Formula  Symmetry  System  Functional  Remark  Result
LaIr2Al3  Cmcm  (110) surface, 12.3 Å film  GGA-PBEsol  -  density of states N(E) averaged over approximately E_F ± 0.2 eV 0.554 states/eV per atom
NaLi2AgI4 (sodium lithium silver iodide)  I-42m, #121  -  r²SCAN  doubtful: it includes the strain energy of another functional's geometry  formation energy -1.24 eV per atom
Y3Fe4Si4 (yttrium iron silicide)  I-43m, #217  -  r2SCAN+rVV10  -  density of states N(E) averaged over approximately E_F ± 0.4 eV 0.811 states/eV per atom
HfZrTi2N4  P4mm  (110) surface, 8.8 Å film  LDA  -  density of states N(E) averaged over approximately E_F ± 0.2 eV 0.441 states/eV per atom
Hf-Pt-Ni-In compound HfPtNiIn  F-43m, #216  -  HSE06  doubtful: it includes the strain energy of another functional's geometry  formation energy -0.74 eV per atom
Ir-Rh-Sn compound Ir3Rh5Sn4  Pm, #6  -  r²SCAN  -  density of states N(E) averaged over approximately E_F ± 0.4 eV 0.622 states/eV per atom; energy relative to the composition-weighted average of Rh2Sn and Ir2Sn in their Pnma forms 0.199 meV atom⁻¹
Ta-W compound TaW2  C2/m, #12  (001) surface, t_film = 6.1 Å  N12  -  electron work function 3.60 eV
Ni-Al compound NiAl5  I4/mcm, #140  -  HSE06  -  density of states N(E) averaged over approximately E_F ± 0.4 eV 0.231 states/eV per atom